First-principles data

At the HSE06 level, a Zn atom occupying an In lattice site (Zn(In)) in trigonal indium gallium aluminum phosphide InGaAl4P6 (space group P3m1) (1-in-4 replacement) (remark: doubtful: the k-mesh, or the interpolation on it, may be too coarse) shows a theoretical maximum bandgap in the neighbourhood of the Fermi energy of 1.675 eV.

According to SCAN+rVV10, Cd3Zn5S2Te6 (space group Cm) has a theoretical maximum bandgap in the neighbourhood of the Fermi energy of 0.628 eV and a theoretical energy gap between occupied and unoccupied states of 0.628 eV.

At the HSE06 level, 8H-ZnS (space group P63mc) shows a theoretical maximum bandgap in the neighbourhood of the Fermi energy of 3.307 eV and a theoretical energy gap between occupied and unoccupied states of 3.307 eV. Experimentally, it has a band gap of 3.83 eV (8H).

According to HSE06+D3(BJ), trigonal Ga7InSe7Te (space group P3m1) has a theoretical maximum bandgap in the neighbourhood of the Fermi energy of 1.324 eV and a theoretical energy gap between occupied and unoccupied states of 1.324 eV.

At the HSE06 level, a neutral vacant Se site (Vac(Se)) (next to 3 Bi) in a sheet of AsBiSe3 (calculated in a cell of 45 atoms) shows a theoretical maximum bandgap in the neighbourhood of the Fermi energy of 0.857 eV and a theoretical energy gap between occupied and unoccupied states of 0.857 eV.

At the LDA level, neutral Li at an interstitial site (Li(i)) in trigonal GeO6SiSn (space group P312) (calculated in a cell of 27 atoms) shows a theoretical maximum bandgap in the neighbourhood of the Fermi energy of 2.287 eV and a theoretical energy gap between occupied and unoccupied states of 0.000 eV.

According to HSE06, a Sn atom occupying a Sb lattice site (Sn(Sb)) (site 2 of 3) in monoclinic BiGe2Sb3Te8 (space group Cm) (1-in-9 replacement) has a theoretical maximum bandgap in the neighbourhood of the Fermi energy of 0.283 eV and a theoretical energy gap between occupied and unoccupied states of 0.000 eV.

At the HSE06 level, Cl substituting for Br in RbMgSbBr6 (space group P312) (16.7% Cl) shows a theoretical maximum bandgap in the neighbourhood of the Fermi energy of 3.857 eV and a theoretical energy gap between occupied and unoccupied states of 3.857 eV.